Simulation summary

adsorbate-free Ge(001)-(2×1), reaction H2Se(g) → SeH* + H* (dissociative adsorption) at the two atoms of one dimer (bare Ge and bare Ge), cell cross-section 2.56 nm² parallel to the surface by rev-vdW-DF2//r²SCAN+rVV10 (remark: r2SCAN+rVV10 missed its lab check on barriers) => surface reaction barrier from the adsorbed reactant, E_act 0.24 eV, saddle-point energy relative to the separated reactants -0.50 eV, energy barrier of the reverse step 1.08 eV
product complex of the gas-phase protolysis YCp3 + HCOOH → Y(HCOO)Cp2 + CpH, spin multiplicity 1 by ωB97M-V//ωB97X-D3(BJ) (remark: not checked against measurements) => H − H(separated reactants) at 298 K -115.3 kJ mol⁻¹
α-cristobalite SiO2(101) slab bearing 4.9 single silanols (≡Si-OH) per square nanometer of surface, band of the skeletal bend at C bonded to O and Ru (mixed with the skeletal bend at Ru bonded to two C and three O; the higher in wavenumber of 2 such; 2 modes per cell) at the reacting site after the step O-Ru(C5H5)(CO)2* + H2O → O-Ru(OH)(CO)2* + CpH (earlier: RuCpEt(CO)2 binds at O-H and loses Et as C2H6), cell covering 1.6 square nanometres by rev-vdW-DF2 (remark: such values missed their lab check in r2SCAN+rVV10; the product may have lower forms) => intensity-weighted ⟨ν̃_harm⟩ 537 cm⁻¹
In-Ga-O in the amorphous phase (In:Ga at. ratio 1:5), O atom (neighbours Ga at 1.88 Å (which has 5 O), Ga at 1.89 Å (5 O), Ga at 1.98 Å (4 O); 2.93 Å from the defect) at an O vacancy (charge 0; the missing O was bonded to 3 Ga; nearest metals Ga at 1.4 Å, Ga at 1.7 Å, Ga at 2.8 Å, Ga at 3.1 Å and Ga at 3.3 Å), 1 eV line broadening, absolute energy scale set by the measured peak of ZnO by r²SCAN with a full core hole (remark: such values missed their lab check; a learned potential made the glass; includes a lasting rearrangement of the glass) => E_onset (O K-edge, σ = 0.25 Mb) 531.64 eV, center of gravity of the O K-edge absorption from 528 to 548 eV 539.25 eV, energy of the 1st of 4 peaks in the oxygen K-edge X-ray absorption spectrum 534.7 eV, O K-edge absorption peak energy (2nd of 4 peaks) 536.8 eV, energy of the 3rd of 4 peaks in the O K-edge XAS spectrum 539.2 eV, E_peak (O K-edge XAS, peak 4 of 4) 542.1 eV
θ-Al2O3 [C2/m], interstitial N, in the lowest form on its migration path by DFT-PBEsol (remark: not checked against measurements) => relaxation volume in charge state -1 with the Fermi level at the valence band maximum 8.8 Å3, relaxation volume for q = -1, E_F at the CBM 1.6 Å3
the reaction ScCp2Cl* → ScCp2* + Cl* on Al/Sc-terminated Al3Sc(111) precovered with 10.3 H per nm², 2.03 nm² cell by harmonic transition-state theory on RPBE//rev-vdW-DF2 (remark: may be too fast, as any rise to the separated fragments isn't counted; the reactant is unbound in this method, so this means little) => log10 k_fwd (s⁻¹) at 200 °C 4.4, log10 k_fwd (s⁻¹) at 300 °C 5.8, log10 k_fwd (s⁻¹) at 400 °C 6.8
the fourth transition state in the aqueous cleavage of the Si-N bond of SiF3-NHSiH3 (a cluster model of silicon nitride) by HF2⁻ with NH4⁺, 3 further explicit waters, etchant at 1 mol/L, its parts already together, associative path; at this point: 2 H transfers by ωB97M-V/SMD//B3LYP-D4 => WBI(Si–N_leaving) 0.41, intrinsic atomic orbital (IAO) charge on the Si center 1.96 e, intrinsic atomic orbital (IAO) charge of the departing nitrogen -0.94 e
gas-phase reaction MoClF3 + HF → MoF4 + HCl by transition-state theory with Eckart tunneling on ωB97M-V//ωB97X-D3(BJ) (remark: this method missed its lab check on rates) => log10 of the reaction efficiency k/k_coll at 100 °C in the high-pressure limit -8.6, log10 of the reaction efficiency k/k_coll at 200 °C in the high-pressure limit -7.6, log10 of the reaction efficiency k/k_coll at 300 °C in the high-pressure limit -6.9, log10 of the reaction efficiency k/k_coll at 400 °C in the high-pressure limit -6.5
hexagonal TaN [P-62m], ε-phase, shear on the (11-20) plane in the [0001] direction, all other stresses relaxed by DFT-r2SCAN => length of the most stretched Ta–N bond at 0% shear strain 2.164 Å, length of the most stretched Ta–N bond at 1.4% shear strain 2.179 Å, length of the most stretched Ta–N bond at 3.5% shear strain 2.202 Å, length of the most stretched Ta–N bond at 7% shear strain 2.245 Å, length of the most stretched Ta–N bond at 10.5% shear strain 2.299 Å, length of the most stretched Ta–N bond at 14% shear strain 2.369 Å
hydroxylated monoclinic ZrO2(-111), with 4.5 bridging OH per nm², Ta atom (in C10H31N5Ta; bonded to 5 N, and to O of the surface) of reacted Ta(NMe2)5 (turned into C10H31N5Ta (with H from the slab, on O)), coverage 0.75 per nm² by HSE06 ΔSCF on r²SCAN+rVV10 geometries (remark: not checked against measurements; other products may be lower; less sure for a transition metal in a compound) => ΔE_B(Ta 4f7/2) relative to Ta bonded to 5 N in gas-phase PDMAT 0.16 eV
F at a subsurface interstitial site of Si-terminated NiSi2(111), F adlayer at 5.9 at./nm² (3 at./cell), most weakly held atom buried at its energetically preferred site 2.58–5.16 Å down, rest of the layer still on the surface by RPBE on rescaled rev-vdW-DF2 geometries (remark: the same calculation in rev-vdW-DF2 missed its lab check on pure metals) => relative energy (on-surface fluorine taken as zero) 3.65 eV
GaN(0001), with three Cl for every four top Ga atoms, recoil ejection of N from the surface, kick along the outward normal to the N atom, which has 4 N-Ga bonds to the surface and lies 2.76 Å below the highest atom, 1.05 nm² cell at 0 K by PBEsol on r²SCAN geometries (remark: not checked against measurements) => unrelaxed removal energy of neutral N (all atoms fixed) 8.97 eV